DFT results

## BeZn3HgTe5 [P1]
HSE06 results
energy of mixing from BeZn4Te5 and BeHg4Te5 in the I-4 structure: 2.929 meV/atom